formula  symmetry  functional  result
V2Cu2BaO8  I-42d  r2SCAN  Ba-projected mean phonon frequency 94 cm-1; Cu-projected mean phonon frequency 202 cm-1; V-projected mean phonon frequency 411 cm-1; O-projected mean phonon frequency 428 cm-1
Y3NbO7  C2221  r2SCAN  Y-projected mean phonon frequency 182 cm-1; Nb-projected mean phonon frequency 249 cm-1; O-projected mean phonon frequency 413 cm-1